First-principles data

trigonal PbRuTeO6 (P312), (0001) in-plane biaxial strain of +2%, no out-of-plane cell relaxation by HSE => largest atomic spin magnetic moment 1.343 Bohr magnetons, E(ε) − E(0) 12.34 meV/atom, mean in-plane normal stress in the tension-positive convention 6.689 GPa
ZrPtSn (F-43m) by GGA-PBEsol => bulk modulus K 149 GPa
Zr3SSe3Te2 (P3m1) by rev-vdW-DF2 => DOS near EF (about ±0.2 eV) 0.256 states/eV per atom
trigonal Li2HfP2 (P-3m1) by PET-MAD-S 1.6 (machine-learned potential) => min. optical phonon freq. at Γ (imag. as negative) 165.4 cm⁻¹
tetragonal CuZnHgBS4 (I-4) by r²SCAN => conduction-band effective mass 0.20 m_0
tetragonal LuSc3S4F4 (I4mm), under biaxial strain of +0.75% in the (110) plane by HSE => V/N 14.3 Å³/atom
tetragonal RbNaCa2AsSb (P4mm) by MGGAC => conduction-band effective mass 0.58 m_0
monoclinic Mg4ZnCdS6 (C2/m), at a pressure of 20 GPa by r2SCAN+rVV10 => calculated lowest direct bandgap 2.358 eV